compound	system	method	remark	result
a-In-Zn-O (cation ratio In:Zn = 1:2)	Zn atom (bonded to 4 O; 2.85 Å from the defect) at an O vacancy holding one H (charge +1; as H on metal; the missing O was bonded to 1 In and 3 Zn; nearest metals Zn at 1.7 Å, In at 1.9 Å, Zn at 2.2 Å, Zn at 2.7 Å and In at 3.3 Å)	HSE06 on r²SCAN geometries	such values missed their lab check; a learned potential made the glass	⁶⁷Zn NMR quadrupolar coupling parameter C_Q -11.5 MHz
amorphous oxide with a metal composition of In:Ga:Zn = 1:3:6	Zn atom (bonded to 4 O; 3.78 Å from the defect) at an O vacancy (charge 0; the missing O was bonded to 2 Ga and 2 Zn; nearest metals Ga at 1.5 Å, Zn at 1.6 Å, Zn at 2.3 Å, Ga at 2.7 Å and Ga at 3.5 Å)	DFT (r2SCAN)	such values missed their lab check; a learned potential made the glass	⁶⁷Zn NMR quadrupolar coupling parameter C_Q -13.9 MHz; electric field gradient asymmetry parameter 0.82
a-Ga-Zn-O (cation ratio Ga:Zn = 1:5)	Zn atom (bonded to 4 O at 1.96 to 1.99 Å), pristine, quenched model 3	r²SCAN with semicore states	such values missed their lab check; a learned potential made the glass	⁶⁷Zn NMR quadrupolar coupling parameter C_Q 31.9 MHz
a-In-Zn-O (cation ratio In:Zn = 1:5)	Zn atom (bonded to 5 O; to 4 O without the defect; 3.72 Å from the defect) at an O vacancy holding one H (charge -1; as H on metal; the missing O was bonded to 2 In and 2 Zn; nearest metals Zn at 1.8 Å, In at 2.3 Å, In at 2.4 Å, Zn at 2.7 Å and Zn at 3.6 Å)	DFT (r2SCAN)	such values missed their lab check; a learned potential made the glass; it may ionize in a larger cell; metals trap two of the electrons, and in HSE06 such forms are almost never as stable as charge +1	⁶⁷Zn NMR quadrupolar coupling parameter C_Q 10.5 MHz; electric field gradient asymmetry parameter 0.40